Computed values

Within DFT-r2SCAN, chalcopyrite CuAlSe2 [I-42d] is found to have a ρ of 4.77 g/cm3, a ΔE vs. competing phases of -37 meV per atom and an E_coh of 3.89 eV/atom. As measured, it has a density of 4.7 g/cm³ (chalcopyrite).
Within DFT-r2SCAN, Mg13HgSi7 [R3] is found to have a net magnetic moment μ of 0.00 Bohr magnetons per atom.
Within DFT-r2SCAN, tetragonal Ca2GeN2 [P4_2/mbc] is found to have a majority-minus-minority spin polarisation of the current of 0.00 %, a ħω_p (minimum over directions) of 0.27 eV, a plasma frequency maximized over polarization directions of 1.28 eV, a resistivity–mean free path product of 239.3 10⁻¹⁶ Ω m², a ρλ figure of merit along the optimum axis of 92.0 10⁻¹⁶ Ω m² and a root mean square Fermi velocity of 2.55 10⁵ m/s.
The (100) surface of tetragonal CoNiBe2 [P4/mmm] (NM calculation) was studied in DFT-r2SCAN, where its surface energy equals 2.93 J m-2.
Within phonons alone in r2SCAN, at 300 K, tetragonal TiAl7 [P4/mmm] is found to have an electron MFP at 300 K from r²SCAN of 7.0 nm.
Within DFT-r2SCAN, the (001) surface of Dy2MgTa2WN6 [Cmcm] is found to have a surface energy of 2.11 J m-2.
Within r2SCAN+rVV10, the (10-1) surface of monoclinic TlGa2I3 [P2_1/m] is found to have a surface energy of 0.24 J m-2.
tetragonal GeSe2 [I4_1/acd] was studied in HSE06+D3, where its calculated electronic band gap equals 2.48 eV. When GeSe2 (amorphous) is measured, the optical gap is 2.1 eV (298 K).
Within phonons alone in r2SCAN, at 300 K, hexagonal Cr3C2N [P-62m] (spin-orbit: if heavy) is found to have a resistivity due to electron-phonon scattering at 300 K of 6.85 μΩ·cm and an electron MFP at 300 K (r²SCAN, incl. SOC correction if any) of 19.4 nm.
triclinic Ru4Os5Ga3Al3Si9 [P-1] (temperature: 300) was studied in Boltzmann equation in r2SCAN, where its Wigner coherence term as a fraction of the total lattice thermal conductivity at 300 K (r2SCAN, Boltzmann transport) equals 10.33 %.
Within DFT-r2SCAN, the (0001) surface of rhombohedral W3C [R-3c] is found to have a work function Φ of 5.19 eV.
Within r2SCAN+U, cubic AgCu3O2 [I4_132] is found to have an E_f of -0.48 eV/atom.
Within DFT-r2SCAN, PmPt2B2C [I4/mmm] is found to have a ρ of 11.99 g/cm3, a ΔE vs. competing phases of 22 meV per atom and a N(E_F) of 0.35 per eV per atom.
BiInTe2 [R3m] was studied in DFT-r2SCAN, where its net magnetic moment μ equals 0.00 Bohr magnetons per atom.
Within DFT-HSE06, monoclinic MgZnSc3SbS8 [P2_1/m] is found to have an E_f of -1.51 eV/atom.
triclinic CdIn7Ga2ON9 [P1] was studied in DFT-r2SCAN, where its net magnetic moment μ equals 0.00 Bohr magnetons per atom.